DFT results

At the LDA level, InGaS₃(100) surface (C2/m, monoclinic) (8.0 Å film) shows a valence band maximum below the vacuum level of 6.7 eV.
According to PBEsol, Pb on the In site (next to 4 As) in In₂GaPAs₂ (P3m1, trigonal) (1 in 8) has a unit-cell parameter a of 4.176 Å, a c-axis length of 10.30 Å, a ⟨d⟩ from the doped site to its 4 NNs of 2.719 Å and a volume change per atom of 1.714 %.
At the PBEsol level, CdMnTe2 (P-3m1) shows a mean atomic volume of 25 A^3/atom.
According to r²SCAN, the (010) surface of AgTlSe (Pnma) (4.6 Å film) has an electron affinity of 2.9 eV.
According to PET-OMat-S+D3(BJ) (machine-learned potential), GaAsP₂ (Cm, monoclinic) has an enthalpy of formation of 0.0 eV/atom.
At the PET-MAD-S 1.6 (machine-learned potential) level, CuZnSn (Fmmm, orthorhombic) shows a Hill-averaged shear modulus GH of 24.42 GPa and an aggregate Young's modulus Y (VRH) of 65.21 GPa.
According to PBEsol, L10 PtFe(110) surface (3.8 Å film) has a nearest-neighbor distance averaged over all atoms of 2.565 Å, a slab thickness d between the centres of the outermost atoms of 1.871 Å and a minimum distance between any two atoms of 2.549 Å.
At the HSE06@PBE level, In2GaAlAs2P2 (Pmm2) shows a computed energy gap of 1.2 eV.